DFT results

1. gas-phase oxidative addition WCp2 + N2H4 → W(NH2)2Cp2: PBE0-D3(BJ)//ωB97X-D3(BJ) (remark: the same calculation in ωB97M-V missed its lab check on transition metals' reaction enthalpies; strong spin-orbit coupling is left out) ΔH_rxn at 298 K -235.9 kJ mol⁻¹
2. SiH3SiH2* on Si-precovered Ru(10-15), 5.9 Si nm⁻², surface cell area 1.35 nm²: rev-vdW-DF2 (remark: an adsorbate has partly split) Bader net charge Q_ads 0.53 e, change in surface work function after adsorption -0.18 eV, highest unscaled harmonic adsorbate frequency ω_max 2129 cm^-1
3. elementary step CH3CH(CH3)NH* → CH3CH(CH3)N* + H* on the Al/Cu-terminated θ-CuAl2(101) surface: harmonic transition-state theory on r²SCAN+rVV10//rev-vdW-DF2 (remark: the same calculation in rev-vdW-DF2 missed its lab check on barriers) log10 of the forward rate coefficient in s⁻¹ at 200 °C -1.8, log10 of the forward rate coefficient in s⁻¹ at 300 °C 0.8, log10 of the forward rate coefficient in s⁻¹ at 400 °C 2.7, lg(k_rev/s⁻¹) at 300 °C, site-normalised, unit coverages 0.0
4. an extra Rh atom in amorphous ZrSiO4, charge +3, Fermi level at mid-gap, mean over cells' lowest sites: HSE06 on r²SCAN geometries (remark: not checked against measurements; a learned potential made the glass) dissolution energy with respect to a free Rh atom -2.02 eV